DFT results

MgAgSn intermetallic [F-43m, No. 216] / PBEsol / lowest optical phonon at the zone centre (negative if imaginary): 140.5 cm⁻¹
Pt<sub>3</sub>AuSb<sub>8</sub> (platinum gold antimonide) [R-3, No. 148], tin atom occupying an antimony lattice site (next to 1 Au, 2 Pt and 1 Sb), 1 in 16 / r2SCAN / lattice constant a: 9.270 Å / lattice constant c: 11.36 Å / mean distance from the doped site to its 4 nearest neighbours: 2.751 Å / change in volume per atom: -0.274 %
BaMg<sub>8</sub>Al<sub>4</sub> intermetallic [I4/mmm, No. 139], neutral interstitial barium, 52-atom cell, from the pure elements / optB88-vdW (remark: doubtful: it includes the strain energy of another functional's geometry) / formation energy: 3.02 eV
Mn<sub>3</sub>ZnC<sub>2</sub> (manganese zinc carbide) [P6<sub>3</sub>/mmc, No. 194], nickel atom occupying a manganese lattice site (3-fold site), 1 in 24 / r2SCAN / density of states within about 0.4 eV of the Fermi level: 0.424 states/eV per atom / spin polarisation near the Fermi level: -27.01 % / net spin moment of the cell: 54.4 μB / largest spin moment on one atom: 2.705 μB
In<sub>6</sub>As<sub>5</sub>Sb [C2, No. 5], mercury atom occupying an indium lattice site (next to 4 As), 1 in 24 / PBEsol / substitution energy: 0.99 eV
Ta<sub>8</sub>B<sub>15</sub>P [P-6m2, No. 187] / r2SCAN / lattice constant a: 6.244 Å / lattice constant c: 6.731 Å
niobium tetratelluride (NbTe<sub>4</sub>) [P4/mcc, No. 124], (100)-oriented surface, 13.0 Å film / LDA / calculated band gap: 0.00 eV; vs observed: bulk NbTe4 (P4/mcc): band gap = 0 eV (metallic, no gap)
Sc<sub>3</sub>Ni<sub>4</sub>P<sub>4</sub> (scandium nickel phosphide) [C2/m, No. 12], neutral vacancy on the phosphorus sublattice (6-fold site), 33-atom cell / r2SCAN / density of states within about 0.4 eV of the Fermi level: 0.386 states/eV per atom
La2Au3Zn4Ga [P-4m2], In substituting for Zn (site 1 of 3), 1 in 16 / vdW-DF2 (remark: doubtful: it includes the strain energy of another functional's geometry) / substitution energy: 0.21 eV
Ta<sub>4</sub>MoCr intermetallic [P4/mmm, No. 123], (110)-oriented surface, 11.2 Å film / vdW-DF3-opt1 / calculated band gap: 0.00 eV
HoOH [F-43m], (110) surface, 5.5 Å film / PBEsol / distance between the film's outermost nuclei: 4.147 Å / shortest distance between two atoms: 2.106 Å
Li<sub>2</sub>MgTiO<sub>4</sub> (lithium magnesium titanium oxide) [I-4m2, No. 119] / PBEsol (remark: doubtful) / hole mass (harmonic mean over directions): 1.439 m_e